* diffusion of the pair of substitutional O and a vacancy on N sites along the Σ3 (112)[1-10] symmetric tilt grain boundary in rock-salt TiN: RPBE (remark: not checked against measurements) segregation energy from the same defect in bulk TiN (negative if bound) -0.97 eV